Simulation summary

N2H4* dissociation into NH2NH* + H* on the Ir(211) surface at an acac coverage of 1.6 nm⁻², 1.82 nm² cell, acac: acetylacetonate; optB88-vdW//rev-vdW-DF2 (remark: the same calculation in rev-vdW-DF2 missed its lab check on clean surfaces' barriers; the layer has a lower arrangement that the search missed; the layer rearranges into a lower form than its reference; the search may have missed a lower arrangement of the layer; the clean surface's cell may differ in width); change in transition-state energy from the clean surface, with both energies relative to the gas 0.05 eV
RhH(CO)4* → Rh(CO)4* + H* on Rh(111) precovered with 7.9 O/nm², A = 1.01 nm²; RPBE//rev-vdW-DF2 (remark: the layer rearranges into a higher form than its reference, and a lower one may exist; the search may have missed a lower arrangement of the layer; the saddle is mainly another motion than the bond's breaking; it binds differently on the clean surface; the clean surface's value is doubtful); change in transition-state energy from the clean surface, with both energies relative to the gas 2.51 eV
reaction Si2H6* → 2 SiH3* on Co/Si-terminated CoSi(100) precovered with 0.6 iPr-dad per nm², 1.56 nm² cell, iPr-dad: 1,4-diisopropyl-1,4-diazabutadiene; r2SCAN+rVV10//rev-vdW-DF2 (remark: the same calculation in rev-vdW-DF2 missed its lab check on clean surfaces' barriers; the slab's lower magnetic state isn't used; the clean surface's value is doubtful; the clean surface's cell may differ in width); change in transition-state energy from the clean surface, with both energies relative to the gas 0.20 eV
bond scission in Ta(CH3)3Cl2* to give Ta(CH3)2Cl2* and CH3* on Si-terminated TaSi2(10-12) with a pre-existing H adlayer of 13.8 atoms per nm², A = 1.53 nm²; r2SCAN+rVV10//rev-vdW-DF2 (remark: the same calculation in rev-vdW-DF2 missed its lab check on clean surfaces' barriers; the surface itself rearranges; it binds differently on the clean surface); change in transition-state energy from the clean surface, with both energies relative to the gas 1.28 eV
the reaction HCl* → Cl* + H* on Ni-terminated δ-Ni2Si(100) (axes b < a < c) precovered with 3.8 SiCl per nm², 1.05 nm² cell; optB88-vdW//rev-vdW-DF2 (remark: the same calculation in rev-vdW-DF2 missed its lab check on clean surfaces' barriers; the clean surface's value is doubtful); change in transition-state energy from the clean surface, with both energies relative to the gas -0.19 eV
reaction Ru(CH2CHCH2)2(cod)* → Ru(CH2CHCH2)2* + cod* on Ru(0001) precovered with 1.9 CH2CHCH2 per nm², 1.59 nm² cell, cod: 1,5-cyclooctadiene; rev-vdW-DF2 (remark: this method missed its lab check on clean surfaces' barriers; DFT didn't follow the whole path; the saddle is mainly another motion than the bond's breaking; the clean surface's value is doubtful); change in transition-state energy from the clean surface, with both energies relative to the gas 0.59 eV
reaction H2* → 2 H* on Al-terminated Al3Ta(110) precovered with 8.6 CH3 per nm², A = 1.4 nm²; r2SCAN+rVV10//rev-vdW-DF2 (remark: the same calculation in rev-vdW-DF2 missed its lab check on clean surfaces' barriers; the layer has a lower arrangement that the search missed; the saddle is mainly another motion than the bond's breaking; it binds differently on the clean surface); change in transition-state energy from the clean surface, with both energies relative to the gas -0.30 eV
Al(C2H5)3(ads) → Al(C2H5)2(ads) + C2H5(ads) on θ-CuAl2(001) (Al-terminated, I precoverage 6.2 nm⁻²), A = 1.46 nm²; r2SCAN+rVV10//rev-vdW-DF2 (remark: the same calculation in rev-vdW-DF2 missed its lab check on clean surfaces' barriers; it binds differently on the clean surface); change in transition-state energy from the clean surface, with both energies relative to the gas 1.68 eV